| Compound | Symmetry | System | Method | Density-of-states mass of the electrons in HSE06 without spin-orbit coupling [mₑ] |
|---|---|---|---|---|
| bismuth titanium oxide (Bi₁₂TiO₂₀) | I23, cubic | carriers: electrons | HSE06 without spin-orbit coupling, at 300 K | 1.61 |
| orthorhombic Sb₂Se₃ | - | carriers: electrons | HSE06 without spin-orbit coupling, at 300 K | 1.28 |